Calculated properties

With SCAN, we obtain for an arsenic atom occupying a sulfur lattice site in a sheet of SSeTi (25% As) (remark: doubtful: the average over energy may be far from the value at the Fermi level itself, and can even change the other way) a density of electronic states g(E) within roughly 0.4 eV on either side of the Fermi level of 0.243 states/eV per atom. Calculations on a neutral nickel antisite on the aluminum site in AlCuNi [#156] (27-atom cell) with vdW-DF-C09 (remark: doubtful: the average over energy may be far from the value at the Fermi level itself, and can even change the other way) yield a density of electronic states g(E) within roughly 0.4 eV on either side of the Fermi level of 0.618 states/eV per atom. With DFT (r2SCAN), we obtain for a gold atom occupying an aluminum lattice site in Al<sub>2</sub>Hf [#227] (6.25% Au) a density of electronic states g(E) within roughly 0.4 eV on either side of the Fermi level of 0.346 states/eV per atom. Calculations on ordered W<sub>0.625</sub>Mo<sub>0.375</sub> [#12] with DFT (r2SCAN) yield a density of electronic states g(E) within roughly 0.4 eV on either side of the Fermi level of 0.479 states/eV per atom. With DFT (r2SCAN), we obtain for a zirconium atom occupying a hafnium lattice site (3-fold site) in C<sub>5</sub>Hf<sub>8</sub> [#166] (3.12% Zr) a density of electronic states g(E) within roughly 0.4 eV on either side of the Fermi level of 0.378 states/eV per atom. With DFT-PBE, we obtain for CuSi<sub>2</sub>Zr [#129] (remark: doubtful) a density of electronic states g(E) within roughly 0.4 eV on either side of the Fermi level of 0.352 states/eV per atom. With DFT (r2SCAN), we obtain for ordered Hf<sub>0.75</sub>Ti<sub>0.25</sub>C [#2] a density of electronic states g(E) within roughly 0.4 eV on either side of the Fermi level of 0.130 states/eV per atom. With r2SCAN+rVV10, we obtain for a platinum atom occupying a cobalt lattice site (next to 12 Co) in Co<sub>3</sub>Fe [#123] (1 in 24) a density of electronic states g(E) within roughly 0.4 eV on either side of the Fermi level of 0.747 states/eV per atom, an electron spin polarization in an energy window around E<sub>F</sub> of -66.45 %, a total spin moment per cell of 65 μ_B and a maximum spin magnetic moment on a single atom of 2.918 μ_B. Calculations on a gallium atom occupying an aluminum lattice site in AlCuMoNi [#47] (12.5% Ga) with PW91 yield a density of electronic states g(E) within roughly 0.4 eV on either side of the Fermi level of 0.955 states/eV per atom. With SCAN, we obtain for a neutral tungsten antisite on the zirconium site in C15 W<sub>2</sub>Zr (24-atom cell) a density of electronic states g(E) within roughly 0.4 eV on either side of the Fermi level of 0.472 states/eV per atom. With DFT (LDA), we obtain for a neutral antimony antisite on the tellurium site (site 4 of 5) in AlBiSb<sub>2</sub>Te<sub>5</sub> [#156] (36-atom cell) (remark: doubtful: the average over energy may be far from the value at the Fermi level itself, and can even change the other way) a density of electronic states g(E) within roughly 0.4 eV on either side of the Fermi level of 0.298 states/eV per atom. Calculations on a chromium atom occupying a tungsten lattice site in C<sub>2</sub>SiW [#186] (1 in 8) with DFT (LDA) yield a density of electronic states g(E) within roughly 0.4 eV on either side of the Fermi level of 0.432 states/eV per atom, an electron spin polarization in an energy window around E<sub>F</sub> of 5.63 %, a total spin moment per cell of 1.082 μ_B and a maximum spin magnetic moment on a single atom of 1.030 μ_B.